Computed values

triclinic BaCu2GeS3Se (P1) was studied in r2SCAN+D3(BJ), where its electron band mass equals 0.44 m0.
monoclinic tin vanadium oxide SnV2O6 (C2/c) was studied in DFT (PBEsol) (remark: doubtful), where its electron band mass equals 1.91 m0.